First-principles data

According to harmonic transition-state theory on r2SCAN+rVV10//rev-vdW-DF2, Si₃H₈* ⟶ SiH₃SiH₂* + SiH₃* on Co/Si-terminated CoSi(100) with a CO areal density of 3.4 per nm² (simulation cell of 1.17 nm² in the surface plane) (remark: the same calculation in rev-vdW-DF2 missed its lab check on clean surfaces' barriers; the barrier may be too low, as DFT didn't follow the whole path; the slab's lower magnetic state isn't used) has a log₁₀(k_−1/s⁻¹), reverse step, per site with θ = 1 for each reacting adsorbate, T = 300 °C of -8.7 and a log10 γ (reaction probability per gas-phase collision with the surface, no blocking by the layer, 300 °C) of 0.0. At the harmonic transition-state theory on RPBE//rev-vdW-DF2 level, the reaction CH3CH2OH* → CH2CH2OH* + H* on Ru(0001) precovered with 1.3 dmbd per nm² (1.59 nm² cell, dmbd: 2,3-dimethylbutadiene) shows a log₁₀(k_−1/s⁻¹), reverse step, per site with θ = 1 for each reacting adsorbate, T = 300 °C of 6.4. According to harmonic transition-state theory on RPBE//rev-vdW-DF2, the reaction SiBr3N(CH3)2* → N(CH3)2* + SiBr3* on Si-terminated ZrSi2(021) (axes c < a < b) (remark: only an estimate, as no saddle converged) has a log₁₀(k_−1/s⁻¹), reverse step, per site with θ = 1 for each reacting adsorbate, T = 300 °C of -8.6 and a base-10 logarithm of the reactive sticking coefficient at 300 °C of -22.7. At the harmonic transition-state theory on rev-vdW-DF2 level, the elementary step SiH₃Cl* → SiH₂Cl* + H* on δ-phase Ni₂Si(100) in the b < a < c axis setting (Ni termination) with Cl pre-adsorbed at 5.7 per nm² (simulation cell of 1.05 nm² in the surface plane) (remark: this method missed its lab check on clean surfaces' barriers; the barrier may be too high, as the path starts above the reactants' lowest state) shows a log₁₀(k_−1/s⁻¹), reverse step, per site with θ = 1 for each reacting adsorbate, T = 300 °C of 7.7 and a log10 γ (reaction probability per gas-phase collision with the surface, no blocking by the layer, 300 °C) of 0.0. At the harmonic transition-state theory on RPBE//rev-vdW-DF2 level, CH₃CH₂I* dissociation to CH₂CH₂I* and H* on the Ir(111) surface at a Cp precoverage of 1.9 nm⁻² (simulation cell of 1.61 nm² in the surface plane) (remark: the layer has a lower arrangement that the search missed; further bonds break past the saddle) shows a log₁₀(k_−1/s⁻¹), reverse step, per site with θ = 1 for each reacting adsorbate, T = 300 °C of 12.7. According to harmonic transition-state theory on optB88-vdW//rev-vdW-DF2, the reaction Rh(MeCp)* + O* → Rh* + cyclo[C(CH3)(O)CHCHCHCH]* on Rh(100) (remark: the same calculation in rev-vdW-DF2 missed its lab check on barriers; the saddle is only one stage's, and another may be higher; DFT didn't follow the whole path) has a log₁₀(k_−1/s⁻¹), reverse step, per site with θ = 1 for each reacting adsorbate, T = 300 °C of 3.3. At the harmonic transition-state theory on RPBE//rev-vdW-DF2 level, the reaction cyclo[CCCHCHCHCH]* → CHCHCHCCCH* on Si-terminated hexagonal MoSi2(10-11) shows a log10 kb(300 °C) in s⁻¹, backward reaction of 3.6. According to harmonic transition-state theory on optB88-vdW//rev-vdW-DF2, the reaction SiH3CH3* → CH3* + SiH3* on Ru/Si-terminated CsCl-type RuSi(110) precovered with 6.2 CO per nm² (simulation cell of 0.97 nm² in the surface plane) (remark: the same calculation in rev-vdW-DF2 missed its lab check on clean surfaces' barriers; the surface itself rearranges) has a log₁₀(k_−1/s⁻¹), reverse step, per site with θ = 1 for each reacting adsorbate, T = 300 °C of -1.1 and a log10 γ (reaction probability per gas-phase collision with the surface, no blocking by the layer, 300 °C) of -9.8. According to harmonic transition-state theory on optB88-vdW//rev-vdW-DF2, Al(CH₃CH(CH₂)CH₃)3* + CuCl* → Al(CH₃CH(CH₂)CH₃)3Cl* + Cu* on Al/Cu-terminated η2-CuAl(001), axes b < c < a (remark: the same calculation in rev-vdW-DF2 missed its lab check on barriers; only an estimate, as no saddle converged) has a log₁₀(k_−1/s⁻¹), reverse step, per site with θ = 1 for each reacting adsorbate, T = 300 °C of 0.0. At the harmonic transition-state theory on rev-vdW-DF2 level, SiH₂Cl₂* → SiH₂Cl* + Cl* on Si-terminated PtSi(011) (b < a < c) with 17.7 Pt nm⁻² preadsorbed (simulation cell of 1.58 nm² in the surface plane) (remark: this method missed its lab check on clean surfaces' barriers; an adsorbed state may be short-lived; the path may rise further; only an estimate, as no saddle converged; further bonds break past the saddle) shows a log₁₀(k_−1/s⁻¹), reverse step, per site with θ = 1 for each reacting adsorbate, T = 300 °C of 5.2. At the harmonic transition-state theory on optB88-vdW//rev-vdW-DF2 level, the TiSi₂(111) surface reaction Si₂H₆* → SiH₃SiH₂* + H* (C54 structure, Si-terminated slab, 5.9 at./nm² of preadsorbed I) (simulation cell of 1.36 nm² in the surface plane) (remark: the same calculation in rev-vdW-DF2 missed its lab check on clean surfaces' barriers; the surface itself rearranges; the layer rearranges into a higher form than its reference, and a lower one may exist; the layer has a lower arrangement that the search missed) shows a log₁₀(k_−1/s⁻¹), reverse step, per site with θ = 1 for each reacting adsorbate, T = 300 °C of 6.8. According to harmonic transition-state theory on rev-vdW-DF2, Si₃H₈* → SiH₃SiHSiH₃* + H* on the Si-terminated tetragonal WSi₂(112) surface with 4.8 CH₃/nm² preadsorbed (simulation cell of 1.24 nm² in the surface plane) (remark: this method missed its lab check on clean surfaces' barriers; the layer rearranges into a higher form than its reference, and a lower one may exist; the barrier may be too high, as the path starts above the reactants' lowest state; the surface itself rearranges) has a log₁₀(k_−1/s⁻¹), reverse step, per site with θ = 1 for each reacting adsorbate, T = 300 °C of 3.0. At the harmonic transition-state theory on optB88-vdW//rev-vdW-DF2 level, SiH₃Cl* → SiH₃* + Cl* over Si-terminated TaSi₂(101̄2) in the presence of 7.9 CH₃ per nm² (simulation cell of 1.53 nm² in the surface plane) (remark: the same calculation in rev-vdW-DF2 missed its lab check on clean surfaces' barriers; the surface itself rearranges; the layer has a lower arrangement that the search missed; the barrier may be far too high, as the path may not begin at the reactant's lowest pose; the saddle has no imaginary mode on a rigid slab; further bonds break past the saddle) shows a log₁₀(k_−1/s⁻¹), reverse step, per site with θ = 1 for each reacting adsorbate, T = 300 °C of -2.9. According to harmonic transition-state theory on rev-vdW-DF2, Al(CH₃)₃* ⟶ Al(CH₃)₂* + CH₃* on Al/Ni-terminated NiAl(110) with a PF₃ areal density of 3.2 per nm² (simulation cell of 0.94 nm² in the surface plane) (remark: this method missed its lab check on clean surfaces' barriers) has a log₁₀(k_−1/s⁻¹), reverse step, per site with θ = 1 for each reacting adsorbate, T = 300 °C of 7.5 and a log10 γ (reaction probability per gas-phase collision with the surface, no blocking by the layer, 300 °C) of -3.7. At the harmonic transition-state theory on r2SCAN+rVV10//rev-vdW-DF2 level, decomposition of adsorbed CCHCHCC to adsorbed CHCHCC and adsorbed atomic carbon on Al/Co-terminated CoAl(110) (remark: the same calculation in rev-vdW-DF2 missed its lab check on barriers; the slab's lower magnetic state isn't used) shows a log₁₀(k_−1/s⁻¹), reverse step, per site with θ = 1 for each reacting adsorbate, T = 300 °C of 2.1. According to harmonic transition-state theory on RPBE//rev-vdW-DF2, the bond scission of adsorbed CH₃CH₂CH₃ that gives CH₃CH₂CH₂* and H* on platinum (111) has a log₁₀(k_−1/s⁻¹), reverse step, per site with θ = 1 for each reacting adsorbate, T = 300 °C of 6.6 and a base-10 logarithm of the reactive sticking coefficient at 300 °C of -12.7. At the harmonic transition-state theory on r2SCAN+rVV10//rev-vdW-DF2 level, bond scission in SiI₂N(C(CH₃)(NCH(CH₃)₂))(CH(CH₃)₂)* giving iPr-amd* + SiI₂* on CoSi₂(110) with mixed Co/Si termination (iPr-amd: N,N'-diisopropylacetamidinate) (remark: the same calculation in rev-vdW-DF2 missed its lab check on barriers; an adsorbate has partly split; further bonds break past the saddle) shows a log₁₀(k_−1/s⁻¹), reverse step, per site with θ = 1 for each reacting adsorbate, T = 300 °C of 2.2. According to harmonic transition-state theory on r2SCAN+rVV10//rev-vdW-DF2, the reaction C2* → 2 C* on Si-terminated HfSi(210) (axes b < c < a) (remark: the same calculation in rev-vdW-DF2 missed its lab check on barriers; the surface itself rearranges; the saddle has no imaginary mode on a rigid slab) has a log₁₀(k_−1/s⁻¹), reverse step, per site with θ = 1 for each reacting adsorbate, T = 300 °C of 6.1. At the harmonic transition-state theory on RPBE//rev-vdW-DF2 level, the reaction Ru(cyclo[CCHCHCHCH])* → Ru* + cyclo[CCHCHCHCH]* on Al/Ru-terminated RuAl(110) (remark: no saddle, and the path may rise further) shows a log₁₀(k_−1/s⁻¹), reverse step, per site with θ = 1 for each reacting adsorbate, T = 300 °C of 6.0. At the harmonic transition-state theory on RPBE//rev-vdW-DF2 level, the reaction CoCp2* → Co(cyclo[CCHCHCHCH])(Cp)* + H* on Co(0001) (remark: an adsorbate's ring lies on the surface, and has nearly left its metal; it probably has a faster way to split) shows a log₁₀(k_−1/s⁻¹), reverse step, per site with θ = 1 for each reacting adsorbate, T = 300 °C of 2.7. At the harmonic transition-state theory on rev-vdW-DF2 level, SiH₃CH₃* → SiH₂CH₃* + H* on NiSi(111) (Ni/Si-terminated) with 0.6 nm⁻² of preadsorbed 1,4-diisopropyl-1,4-diazabutadiene (1.54 nm² cell, iPr-dad: 1,4-diisopropyl-1,4-diazabutadiene) (remark: this method missed its lab check on clean surfaces' barriers; the saddle is mainly another motion than the bond's breaking) shows a log₁₀(k_−1/s⁻¹), reverse step, per site with θ = 1 for each reacting adsorbate, T = 300 °C of 0.1 and a log10 γ (reaction probability per gas-phase collision with the surface, no blocking by the layer, 300 °C) of -2.1. According to harmonic transition-state theory on rev-vdW-DF2, the reaction TaH2Cp2* → TaH2(Cp)* + (Cp)* on N-terminated ε-TaN(10-11) (remark: this method missed its lab check on barriers) has a log₁₀(k_−1/s⁻¹), reverse step, per site with θ = 1 for each reacting adsorbate, T = 300 °C of -1.7. According to harmonic transition-state theory on r2SCAN+rVV10//rev-vdW-DF2, the reaction CNH2* → NH2* + C* on Al/Cu-terminated θ-CuAl2(101) (remark: the same calculation in rev-vdW-DF2 missed its lab check on barriers; the surface itself rearranges) has a log₁₀(k_−1/s⁻¹), reverse step, per site with θ = 1 for each reacting adsorbate, T = 300 °C of -1.8. According to harmonic transition-state theory on r2SCAN+rVV10//rev-vdW-DF2, the reaction MoN(PF3)2* → MoN(PF3)* + PF3* on Mo/N-terminated β-Mo2N(001) (remark: the same calculation in rev-vdW-DF2 missed its lab check on barriers; a ligand is bound by another atom than usual; the barrier may be too low, as DFT didn't follow the whole path; an earlier saddle may be higher) has a log₁₀(k_−1/s⁻¹), reverse step, per site with θ = 1 for each reacting adsorbate, T = 300 °C of 4.1. According to harmonic transition-state theory on optB88-vdW//rev-vdW-DF2, the reaction Al(CH3)* → Al* + CH3* on Al-terminated Al3Ti(110) precovered with 10.7 C per nm² (simulation cell of 1.4 nm² in the surface plane) (remark: the same calculation in rev-vdW-DF2 missed its lab check on clean surfaces' barriers; the surface itself rearranges; the layer rearranges into a lower form than its reference; the layer has a lower arrangement that the search missed; the saddle has no imaginary mode on a rigid slab; may include a further rebuilding of the surface) has a log₁₀(k_−1/s⁻¹), reverse step, per site with θ = 1 for each reacting adsorbate, T = 300 °C of 6.9. At the harmonic transition-state theory on RPBE//rev-vdW-DF2 level, the surface reaction NH₃* + F* → NH₂* + HF* on D0₂₃-structured ZrAl₃(110) terminated by Al shows a log₁₀(k_−1/s⁻¹), reverse step, per site with θ = 1 for each reacting adsorbate, T = 300 °C of 7.7. At the harmonic transition-state theory on r2SCAN+rVV10//rev-vdW-DF2 level, the dissociation of Si₃H₈* into SiH₃SiH₂* and SiH₃* on the Si-terminated NiSi₂(111) slab precovered by PF₃ at 1.7 per nm² (simulation cell of 1.15 nm² in the surface plane) (remark: the same calculation in rev-vdW-DF2 missed its lab check on clean surfaces' barriers; an adsorbed state may be short-lived; only an estimate, as no saddle converged) shows a log₁₀(k_−1/s⁻¹), reverse step, per site with θ = 1 for each reacting adsorbate, T = 300 °C of -6.4. According to harmonic transition-state theory on rev-vdW-DF2, the loss of one H atom from adsorbed Si₂H₆ to the Mo(321) surface, leaving SiH₃SiH₂* and H*, at an iodine precoverage of 6.3 atoms per nm² (simulation cell of 1.11 nm² in the surface plane) (remark: this method missed its lab check on clean surfaces' barriers; the layer rearranges into a higher form than its reference, and a lower one may exist; an adsorbate has partly split; the saddle is mainly another motion than the bond's breaking) has a log₁₀(k_−1/s⁻¹), reverse step, per site with θ = 1 for each reacting adsorbate, T = 300 °C of 4.8. At the harmonic transition-state theory on r2SCAN+rVV10//rev-vdW-DF2 level, the splitting of surface-bound AlH(CH₃)₂ into surface-bound Al(CH₃)₂ and H on the Al/Rh-terminated (110) face of RhAl already carrying 5.9 adsorbed chlorine atoms per square nanometer (simulation cell of 1.01 nm² in the surface plane) (remark: the same calculation in rev-vdW-DF2 missed its lab check on clean surfaces' barriers; the layer rearranges into a higher form than its reference, and a lower one may exist) shows a log₁₀(k_−1/s⁻¹), reverse step, per site with θ = 1 for each reacting adsorbate, T = 300 °C of 11.9 and a log10 γ (reaction probability per gas-phase collision with the surface, no blocking by the layer, 300 °C) of 0.0. At the harmonic transition-state theory on r2SCAN+rVV10//rev-vdW-DF2 level, the surface reaction SiH₂Br(ads) → SiHBr(ads) + H(ads) on ScSi(010) with mixed Sc/Si termination (c < a < b) (remark: the same calculation in rev-vdW-DF2 missed its lab check on barriers; the saddle has no imaginary mode on a rigid slab; a lower minimum than the products' lies just after the saddle) shows a log₁₀(k_−1/s⁻¹), reverse step, per site with θ = 1 for each reacting adsorbate, T = 300 °C of 12.6.